First-principles data

## NiCaGeH [#129], (100) face, 5.9 Å thick layer
GGA-PBEsol results
density of states within about 0.2 eV of the Fermi level: 0.218 states/eV per atom

## BiZn [#61], (001) face, 12.3 Å thick layer
r²SCAN results
density of states within about 0.2 eV of the Fermi level: 0.151 states/eV per atom

## ordered RhSi0.5Ge0.5 [#26], (010) face, 6.4 Å thick layer
r²SCAN results
density of states within about 0.2 eV of the Fermi level: 0.387 states/eV per atom

## NbTiGe2Si2 [#5], (100) face, 8.6 Å thick layer
GGA-PBE results
density of states within about 0.2 eV of the Fermi level: 0.583 states/eV per atom

## body-centered cubic Ta, (110) face, 13.9 Å thick layer
r²SCAN+rVV10 results
density of states within about 0.2 eV of the Fermi level: 1.222 states/eV per atom

## collapsed tetragonal CaFe2As2 [I4/mmm], (101) surface, 11.0 Å film
GGA-PBEsol results
remark: doubtful
density of states within about 0.2 eV of the Fermi level: 1.044 states/eV per atom

## C54 TiGe2 [#70], (100) face, 6.3 Å thick layer
GGA-PBE results
density of states within about 0.2 eV of the Fermi level: 0.862 states/eV per atom

## Al2RhOs [#225]
r²SCAN+SOC results
density of states within about 0.2 eV of the Fermi level: 0.275 states/eV per atom
mean Fermi velocity: 8.319 10⁵ m/s

## Zr3CN2 [#164]
optB88-vdW results
density of states within about 0.2 eV of the Fermi level: 0.296 states/eV per atom

## AlCo [#166], (10-10) face, 4.7 Å thick layer
GGA-PBEsol results
density of states within about 0.2 eV of the Fermi level: 0.751 states/eV per atom
spin polarisation near the Fermi level: -27.19 %
largest spin moment on one atom: 1.384 μB

## ZrMg [#166], (11-20) face, 10.6 Å thick layer
LDA results
density of states within about 0.2 eV of the Fermi level: 1.004 states/eV per atom

## δ-TiN
rev-vdW-DF2 results
density of states within about 0.2 eV of the Fermi level: 0.399 states/eV per atom
mean Fermi velocity: 7.325 10⁵ m/s

## L12 AuAg3 [#221], (111) face, 4.7 Å thick layer
GGA-PBEsol results
remark: doubtful
density of states within about 0.2 eV of the Fermi level: 0.274 states/eV per atom

## AlBa2As [#38], (010) face, 12.7 Å thick layer
GGA-PBEsol results
density of states within about 0.2 eV of the Fermi level: 0.813 states/eV per atom

## SnMn3 [#194], (0001) face, 8.5 Å thick layer
GGA-PBEsol results
density of states within about 0.2 eV of the Fermi level: 1.127 states/eV per atom
spin polarisation near the Fermi level: -5.09 %
largest spin moment on one atom: 2.700 μB

## IrMn3 [#194], (0001) face, 4.0 Å thick layer
r²SCAN results
remark: doubtful
density of states within about 0.2 eV of the Fermi level: 1.110 states/eV per atom

## AlCuTi2 [#47], (110) face, 4.6 Å thick layer
LDA results
density of states within about 0.2 eV of the Fermi level: 1.387 states/eV per atom

## ordered PdGe0.5Si0.5 [#31], (100) face, 5.2 Å thick layer
rev-vdW-DF2 results
density of states within about 0.2 eV of the Fermi level: 0.369 states/eV per atom

## CuNiO4 [#74], (110) face, 6.0 Å thick layer
r²SCAN results
density of states within about 0.2 eV of the Fermi level: 0.402 states/eV per atom
spin polarisation near the Fermi level: -96.09 %
largest spin moment on one atom: 0.406 μB

## GaAu, (001)-oriented film, approx. thickness 13 Å, Al instead of the outermost Ga
RPBE results
density of states within about 0.2 eV of the Fermi level: 0.344 states/eV per atom

## Al3Cu2 [#164], (0001) face, 15.2 Å thick layer
GGA-PBE results
density of states within about 0.2 eV of the Fermi level: 0.334 states/eV per atom

## NbGa3 [I4/mmm], (100) surface, 9.4 Å film
optB86b-vdW results
density of states within about 0.2 eV of the Fermi level: 0.484 states/eV per atom

## Ge2Sn [#164]
GGA-PBEsol results
density of states within about 0.2 eV of the Fermi level: 0.056 states/eV per atom

## ordered Hf0.5Ti0.5N [#123]
r²SCAN results
density of states within about 0.2 eV of the Fermi level: 0.375 states/eV per atom
mean Fermi velocity: 7.950 10⁵ m/s

## Ta4WTiC6 [C2/m], (010) surface, 9.4 Å film
GGA-PBE results
density of states within about 0.2 eV of the Fermi level: 0.388 states/eV per atom

## Si2CGe [#31], (100) face, 5.0 Å thick layer
GGA-PBEsol results
density of states within about 0.2 eV of the Fermi level: 0.340 states/eV per atom

## GeSb2Se2Te2 [#166], (11-20) face, 8.5 Å thick layer
GGA-PBEsol results
density of states within about 0.2 eV of the Fermi level: 0.319 states/eV per atom

## HfTe2 [#164], isolated sheet, N = 3 layers
r²SCAN results
density of states within about 0.2 eV of the Fermi level: 0.208 states/eV per atom

## ScLi6Na [#166], (10-10) face, 4.3 Å thick layer
GGA-PBEsol results
density of states within about 0.2 eV of the Fermi level: 0.926 states/eV per atom

## rock salt HfN [#225]
GGA-PBE results
density of states within about 0.2 eV of the Fermi level: 0.314 states/eV per atom
mean Fermi velocity: 10.63 10⁵ m/s

## hcp Y [#194], (11-20) face, 9.0 Å thick layer
rev-vdW-DF2 results
density of states within about 0.2 eV of the Fermi level: 1.940 states/eV per atom

## TaNb2C3 [Immm], (010) surface, 8.9 Å film
GGA-PBEsol results
remark: doubtful
density of states within about 0.2 eV of the Fermi level: 0.313 states/eV per atom